DFT results

the Fe-Pt-Ni compound Fe3PtNi4 in I4/mmm was studied in r2SCAN+rVV10, where its mean density of states in a window of roughly ±0.4 eV centred on EF equals 0.586 states/eV per atom, its spin polarization near the Fermi level equals -54.30 % and its maximum site-projected spin moment equals 3.170 Bohr magnetons. BaRh3Ge2 in Imma was studied in r2SCAN+SOC, where its mean density of states in a window of roughly ±0.4 eV centred on EF equals 0.392 states/eV per atom. Within DFT (PBEsol), Ni replacing Pd (site 1 of 2) in TiAl3-type Pd3In in I4/mmm (1 out of 24) is found to have a mean density of states in a window of roughly ±0.4 eV centred on EF of 0.642 states/eV per atom. A neutral S vacancy (next to 1 Sn and 2 Ta) in a sheet of TiSn2TaS8 (36-atom cell) was studied in TASK, where its mean density of states in a window of roughly ±0.4 eV centred on EF equals 0.224 states/eV per atom. Within DFT (PBEsol), Zr5AgSn3 in P63/mcm is found to have a mean density of states in a window of roughly ±0.4 eV centred on EF of 0.728 states/eV per atom. Within AM05, the Ca-La-Y-Ru compound CaLaY2Ru in P4/mmm is found to have a mean density of states in a window of roughly ±0.4 eV centred on EF of 1.032 states/eV per atom. Within HSE06+D3(BJ), Na replacing Li in LiO8 (lithium oxide) in P-1 (1 out of 4) (remark: doubtful: the cells may differ in a second way, such as a distortion that only some of them made, so their differences needn't come from the stated change) is found to have a mean density of states in a window of roughly ±0.4 eV centred on EF of 0.151 states/eV per atom. L12 AuCu3 in Pm-3m was studied in AM05, where its mean density of states in a window of roughly ±0.4 eV centred on EF equals 0.283 states/eV per atom. Ge replacing Nb in Nb-Au compound NbAu2 in P6/mmm (1 out of 9) was studied in r2SCAN meta-GGA, where its mean density of states in a window of roughly ±0.4 eV centred on EF equals 0.452 states/eV per atom. Within r2SCAN meta-GGA, Ta replacing Ti in TiV3In2C2 (titanium vanadium indium carbide) in P3m1 (1 out of 4) is found to have a mean density of states in a window of roughly ±0.4 eV centred on EF of 0.595 states/eV per atom. Li substituting for Pd (next to 6 Co and 6 Pd) in Fe2Co3Pd3 in P3m1 (16.7% Li) was studied in HSE06 hybrid DFT, where its mean density of states in a window of roughly ±0.4 eV centred on EF equals 0.352 states/eV per atom, its spin polarization near the Fermi level equals -37.07 %, its total spin moment per cell equals 26.34 Bohr magnetons and its maximum site-projected spin moment equals 3.372 Bohr magnetons. Within r2SCAN meta-GGA, a neutral missing Si atom (site 4 of 6) in GeSi6C in Pmm2 (calculated in a cell of 32 atoms) is found to have a mean density of states in a window of roughly ±0.4 eV centred on EF of 0.106 states/eV per atom. Cd replacing Sb in Sn4SbAs2 in I-42m (1 out of 5) was studied in r2SCAN meta-GGA, where its mean density of states in a window of roughly ±0.4 eV centred on EF equals 0.265 states/eV per atom. Within HSE06 hybrid DFT, Bi replacing Ge in CuTiGe (copper titanium germanide) in I4/mmm (1 out of 18) is found to have a mean density of states in a window of roughly ±0.4 eV centred on EF of 0.277 states/eV per atom. Within SCAN+rVV10, SrRu2IrGa4 in R-3m is found to have a mean density of states in a window of roughly ±0.4 eV centred on EF of 0.492 states/eV per atom. the Ru-Co-Al compound Ru2CoAl3 in P4/nmm was studied in DFT-LDA, where its mean density of states in a window of roughly ±0.4 eV centred on EF equals 0.680 states/eV per atom. Within r2SCAN+SOC, the Sr-In-Sn compound SrInSn4 in Immm is found to have a mean density of states in a window of roughly ±0.4 eV centred on EF of 0.405 states/eV per atom. Y replacing Pt in A15 Nb3Pt (1 out of 8) was studied in r2SCAN meta-GGA, where its mean density of states in a window of roughly ±0.4 eV centred on EF equals 0.993 states/eV per atom. A neutral Mg self-interstitial in Sr-Mg-La compound SrMg4La in F-43m (calculated in a cell of 24 atoms) was studied in v2-sregTM, where its mean density of states in a window of roughly ±0.4 eV centred on EF equals 0.803 states/eV per atom. A neutral Ta antisite on the Nb site in Ta-Nb-W compound Ta2NbW3 in Cmmm (calculated in a cell of 36 atoms) was studied in DFT-LDA, where its mean density of states in a window of roughly ±0.4 eV centred on EF equals 0.713 states/eV per atom. Within r2SCAN+rVV10, Ni replacing Fe in Fe-Pt compound FePt3 in P4/mmm (1 out of 8) is found to have a mean density of states in a window of roughly ±0.4 eV centred on EF of 0.757 states/eV per atom, a spin polarization near the Fermi level of 5.71 %, a total spin moment per cell of 2.881 Bohr magnetons and a maximum site-projected spin moment of 3.600 Bohr magnetons. Within DFT (PBEsol), La2Pt3NiSi4 in C222 is found to have a mean density of states in a window of roughly ±0.4 eV centred on EF of 0.548 states/eV per atom. the Ca-Pd-Ag compound Ca2Pd3Ag in R-3m was studied in r2SCAN meta-GGA, where its mean density of states in a window of roughly ±0.4 eV centred on EF equals 0.385 states/eV per atom. Within r2SCAN meta-GGA, Fe4Pt3Co in P-1 is found to have a mean density of states in a window of roughly ±0.4 eV centred on EF of 0.617 states/eV per atom, a spin polarization near the Fermi level of -62.04 % and a maximum site-projected spin moment of 3.308 Bohr magnetons. Within HSE06 hybrid DFT, Ti replacing Zr (site 1 of 2) in Zr-In-Al compound Zr2InAl in I-4m2 (1 out of 18) is found to have a mean density of states in a window of roughly ±0.4 eV centred on EF of 0.386 states/eV per atom. Within r2SCAN meta-GGA, a neutral missing Ti atom in Ti-Pd-Zn compound TiPd2Zn3 in P4mm (calculated in a cell of 24 atoms) is found to have a mean density of states in a window of roughly ±0.4 eV centred on EF of 0.488 states/eV per atom, a spin polarization near the Fermi level of 9.28 %, a total spin moment per cell of 1.52 Bohr magnetons and a maximum site-projected spin moment of 0.641 Bohr magnetons. A neutral missing S atom in Zr2AgS4 (zirconium silver sulfide) in I41/amd (calculated in a cell of 28 atoms) was studied in HSE12s, where its mean density of states in a window of roughly ±0.4 eV centred on EF equals 0.366 states/eV per atom. the Ca-Pt-Pd-Al compound Ca2PtPd3Al4 in P-4m2 was studied in optB88-vdW, where its mean density of states in a window of roughly ±0.4 eV centred on EF equals 0.488 states/eV per atom. Ni2ZnPb4 in C2/m was studied in DFT (PBEsol), where its mean density of states in a window of roughly ±0.4 eV centred on EF equals 0.480 states/eV per atom. Within optB88-vdW, a neutral Hf self-interstitial in Hf5MoSi4 (hafnium molybdenum silicide) in P4/m (calculated in a cell of 30 atoms) is found to have a mean density of states in a window of roughly ±0.4 eV centred on EF of 0.513 states/eV per atom. Within DFT (PBEsol), In substituting for Ge in Cu9Al2Ge in P4/mmm (1 in 4) is found to have a mean density of states in a window of roughly ±0.4 eV centred on EF of 0.292 states/eV per atom. Li2Ga22Ge3 in P1 (middle pair) was studied in DFT-LDA (remark: doubtful), where its mean density of states in a window of roughly ±0.4 eV centred on EF equals 0.325 states/eV per atom.